Calculated properties

r2SCAN+rVV10//rev-vdW-DF2 run on surface reaction CH₃C(CH₂)(O)C(CH₂)CH₂* + O* ⟶ CH₃C(CH₂)(O)C(CH)CH₂* + OH* on the Ru(101̄1) slab (remark: not checked against measurements) finished: ΔE of reaction with adsorbates at infinite separation = 0.26 eV